We ran RPBE on rescaled r2SCAN geometries on the Mo-O pair (Mo on Al's site and interstitial O) in CuAl2 in I4/mcm (θ phase structure, 96-site supercell, 2.24 Å apart, sharing no host neighbours, O beside 3 Al) (remark: not checked against measurements; the interaction reaches far, so further shells and periodic images may matter) and found that its binding energy (positive if they attract) is -0.597 eV.
When HCl-dosed β-Si3N4(0001) with 6.0 nm⁻² NH2 and 6.0 nm⁻² NH, at HCl coverage 5.3 nm⁻² (1.50 nm² cell) is calculated with r2SCAN+rVV10, the mean Bader charge before the modification (surface Si bonded to 1 Cl of the added atoms) is 3.22 e, the mean Bader charge after the modification (surface Si bonded to 1 Cl of the added atoms) is 3.18 e, the mean length of the intact back bonds to N before the modification (surface Si bonded to 1 Cl of the added atoms) is 1.723 Å and the mean length of the intact back bonds to N after the modification (surface Si bonded to 1 Cl of the added atoms) is 1.705 Å.
When Ru–CH2CHCHCH bond cleavage in adsorbed Ru(CH2CHCHCH), giving Ru* + CH2CHCHCH*, on Ru(10-11) is calculated with harmonic transition-state theory on RPBE//rev-vdW-DF2 (remark: the barrier may be too low, as DFT didn't follow the whole path), the log10 of the forward rate constant in s⁻¹ (200 °C) is 3.0, the log10 of the forward rate constant in s⁻¹ (300 °C) is 4.7, the log10 of the forward rate constant in s⁻¹ (400 °C) is 5.9 and the log10 of the backward rate constant in s⁻¹ (300 °C, per site at unit coverages) is 4.8.
We ran RPBE//rev-vdW-DF2 on the reaction CHCCCH2CHCO* → CHCH2CCCH* + CO* on Rh(211) (remark: not checked against measurements) and found that its reaction energy (each species adsorbed separately) is -0.51 eV.
We ran HSE06 on r2SCAN geometries on an O atom (bonded to 3 In and 1 Ga; 2.73 Å from the defect) at interstitial H (charge +1; as a hydroxyl; nearest metals In at 2.6 Å, In at 2.6 Å, Zn at 2.8 Å, Ga at 3.0 Å and Ga at 3.0 Å) in InGaZnO4 (amorphous, low density, 5.53 g/cm³) (remark: such values missed their lab check; a learned potential made the glass) and found that its quadrupole coupling C_Q of ¹⁷O is -2.44 MHz.
We ran ωB97X-D3(BJ) on gaseous ZnBr2 (name: zinc dibromide) and found that its harmonic wavenumber (mode 1 of 4 in ascending order) is 81 cm-1, its harmonic wavenumber (mode 2 of 4 in ascending order) is 82 cm-1, its harmonic wavenumber (mode 3 of 4 in ascending order) is 225 cm-1 and its harmonic wavenumber (mode 4 of 4 in ascending order) is 413 cm-1.
When the surface dissociation step HN(CH3)2* + * → N(CH3)2* + H* on N/Ti-terminated TiN(100) is calculated with r2SCAN+rVV10//rev-vdW-DF2 (remark: not checked against measurements), the reaction energy (each species adsorbed separately) is 0.45 eV.
When a N vacancy defect adjacent to a substitutional C impurity at the N site in wurtzite aluminium nitride (charge -1, spin 1/2, about Cs symmetry, nucleus: Al with 4 N at 1.87 to 1.89 Å, 5.95 Å from the atom with the most spin) is calculated with r2SCAN on HSE06 geometries, the quadrupole coupling eQVzz/h of ²⁷Al is 1.13 MHz and the net spin on the atom (in its Voronoi cell) is 0.009 electrons.
We ran DFT-r2SCAN on a substitutional Br impurity at the O site in monoclinic hafnium(IV) oxide (on the O site with 3 Hf neighbours at a mean 2.08 Å, net spin 1 μB at charge 0 and 0 μB at charge -1) (remark: one charge would lose its carrier to a band; such values missed their lab check) and found that its relaxation energy (charge 0, from the geometry of charge -1) is 0.52 eV, its Huang Rhys factor (charge 0, from the geometry of charge -1) is 12, its effective phonon energy (charge 0, along the 0/-1 configuration coordinate) is 28 meV and its effective phonon energy (charge -1, along the 0/-1 configuration coordinate) is 24 meV.
When Mo(CO)6 adsorbed on a full inhibitor layer of 2,2,6,6-tetramethyl-3,5-heptanedione (enol) (bound by Hthd + OH* → C11H19O2* + H2O; 1.4 per nm²), less one molecule per cell, on amorphous SiO2 with 4.1 OH per nm² (1.45 nm² cell) is calculated with rev-vdW-DF2//r2SCAN+rVV10 (remark: not checked against measurements; one patch of a glass that a learned potential made; the slab has a lower form), the molecular adsorption energy (negative if bound) is -0.70 eV.
When the gas-phase dissociative ionization e⁻ + In(MeCp)Me2 → In(MeCp)Me⁺ + CH3 + 2 e⁻ is calculated with ωB97M-V//ωB97X-D3(BJ) (remark: not checked against measurements), the thermochemical threshold energy at 0 K is 8.22 eV.
We ran HSE06 on r2SCAN geometries on an O atom (bonded to 2 In, 1 Ga and 1 Zn at 1.94 to 2.22 Å) in amorphous In-Ga-Zn oxide (In:Ga:Zn = 2:1:1) (defect-free, quenched sample 1) (remark: such values missed their lab check; a learned potential made the glass; the sign means little, as η is near 1) and found that its quadrupole coupling C_Q of ¹⁷O is 2.35 MHz.
When Al-substituted SiGe (F-43m, 1.56% Al occupancy on the Si site, 3.7×10²⁰ cm⁻³) (ordered alloy, periodic array of neutral dopants, at the undoped r2SCAN lattice, no spin-orbit coupling) is calculated with TASK on r2SCAN geometries (remark: not checked against measurements), the shift of the valence band edge on doping (aligned at the host's cores) is 0.064 eV, the spectral weight kept by the valence band edge is 97 %, the share of the valence band edge on Al is 1.2 %, the shift of the conduction band edge on doping (aligned at the host's cores) is 0.028 eV, the spectral weight kept by the conduction band edge is 99 % and the share of the conduction band edge on Al is 0.2 %.
When an O atom (bonded to 1 In, 1 Ga and 1 Zn; 3.45 Å from the defect) at interstitial H (charge -1; as H on metal; nearest metals Ga at 1.5 Å, Zn at 2.5 Å, In at 2.5 Å, Ga at 3.0 Å and Zn at 3.4 Å) in amorphous In-Ga-Zn-O (In:Ga:Zn = 1:3:2) is calculated with HSE06 on r2SCAN geometries (remark: such values missed their lab check; a learned potential made the glass; usually not the lowest form at this charge), the quadrupole coupling C_Q of ¹⁷O is 5.96 MHz.
When the gas-phase silylation Rh(cod)Cp + SiH4 → Rh(SiH3)(cod) + CpH (cod: 1,5-cyclooctadiene) is calculated with transition-state theory with Eckart tunneling on PW6B95-D3(BJ)//ωB97X-D3(BJ) (remark: not checked against measurements; one step's saddle wasn't found in DFT), the log10 of the rate constant in cm³ molecule⁻¹ s⁻¹ (100 °C, high-pressure limit) is -32.6, the log10 of the rate constant in cm³ molecule⁻¹ s⁻¹ (200 °C, high-pressure limit) is -28.4, the log10 of the rate constant in cm³ molecule⁻¹ s⁻¹ (300 °C, high-pressure limit) is -25.7 and the log10 of the rate constant in cm³ molecule⁻¹ s⁻¹ (400 °C, high-pressure limit) is -23.7.
When Mo6 cluster on Mo(110) (lowest form found, unreacted with the surface) is calculated with RPBE (remark: the same calculation in r2SCAN+rVV10 missed its lab check), the binding energy per atom against isolated adatoms (positive if bound) is 0.41 eV, the energy to detach one atom as an isolated adatom is 0.76 eV, the energy per atom relative to the bulk metal is 0.53 eV, the binding energy per atom against free atoms (positive if bound) is 5.12 eV, the energy to split into adsorbed clusters of 4 and 2 atoms is 0.72 eV and the energy to split into adsorbed clusters of 3 and 3 atoms is 1.00 eV.
When the reaction Ti(cyclo[CCHCHCHCHCH])* → Ti* + cyclo[CCHCHCHCHCH]* on Al-terminated γ-TiAl(110) is calculated with RPBE//rev-vdW-DF2 (remark: this method puts whole depositions too far uphill), the reaction energy (each species adsorbed separately) is 1.46 eV.
When loss of one F atom from adsorbed AlClF2 to the surface, forming AlClF* and F*, on Al-terminated Al3Ti(110) is calculated with optB88-vdW//rev-vdW-DF2 (remark: this method puts whole depositions too far uphill), the reaction energy (each species adsorbed separately) is 0.52 eV.
We ran DFT-r2SCAN on a Ga atom (bonded to 4 O; 3.66 Å from the defect) at interstitial H (charge -1; as H on metal; nearest metals Ga at 1.5 Å, Ga at 2.5 Å, In at 2.5 Å, Ga at 3.0 Å and Ga at 3.2 Å) in amorphous In-Ga oxide (In:Ga = 1:5) (remark: not checked against measurements; a learned potential made the glass; usually not the lowest form at this charge; includes a lasting rearrangement of the glass; without the cell's charged background, about 0.2 eV higher per unit of positive charge; with the core hole its sign may differ) and found that its initial-state Ga 1s binding-energy shift (relative to its element's mean in the defect-free film) is -0.22 eV and its initial-state Ga 1s binding-energy shift (relative to the same atom without the defect) is -0.58 eV.
We ran r2SCAN+rVV10 on a surface Si atom (bonded to 3 Si, and to C of the adsorbate; 0.2 Å below the adsorbate-free surface's top heavy atom) beside reacted GaEt3 (split into C4H10Ga (on Si) and C2H5 (on Si)) on pristine p(2×2)-reconstructed Si(100) with buckled dimers (coverage 0.85 per nm²) (remark: other products may be lower) and found that its shortest bond length Si-Si is 2.38 Å, its longest bond length Si-Si is 2.42 Å and its bond length Si-C (to the adsorbate) is 1.89 Å.
When one Pt atom on free-standing intact monolayer h-BN under 4% biaxial tension is calculated with rev-vdW-DF2 on r2SCAN+rVV10 geometries (remark: the same calculation in r2SCAN+rVV10 missed its lab check), the binding energy (at its deepest site, against the free atom, positive if bound) is 2.06 eV and the energy relative to the free atom (at the transition state for passing through) is 2.67 eV.
When the reaction SiClF3* → SiClF2* + F* on Si-terminated TaSi2(10-12) is calculated with RPBE//rev-vdW-DF2 (remark: the saddle is mainly another motion than the bond's breaking), the energy of the transition state relative to the gas-phase reactant is 1.13 eV.
When an interstitial K in organosilicate glass (SiCOH), CH3/Si = 1/3 (charge +1, mean over cells) is calculated with HSE06 on r2SCAN geometries (remark: not checked against measurements; the glass is a bond-switching model), the barrier to migrate 10 Å from its lowest site is 0.52 eV.
When the gas-phase abstraction Ru(cymene)(chd) + H → Ru(cyclo[C(CH(CH2)(CH3))CHCHC(CH3)CHCH])(chd) + H2 (chd: 1,3-cyclohexadiene, cymene: p-cymene) is calculated with r2SCAN-D4//ωB97X-D3(BJ) (remark: the same calculation in ωB97M-V missed its lab check on transition metals' reaction enthalpies), the reaction enthalpy at 298 K is -26.9 kJ/mol.